Simulation summary

N-Nb2O5 (C2/m, monoclinic), under biaxial strain of -1.2% in the (001) plane; r²SCAN; energy difference ΔE with respect to the unstrained lattice: 5.145 meV per atom; mean in-plane normal stress in the tension-positive convention: -4.875 GPa
Re3Pt5 (Cmmm, orthorhombic); r²SCAN; density: 21.33 g/cm3; ⟨dNN⟩: 2.715 Å; lattice parameter a: 7.749 Å; b-axis lattice constant: 8.019 Å; cell length c: 3.844 Å; mean distance between the rhenium site and the 12 closest atoms: 2.756 Å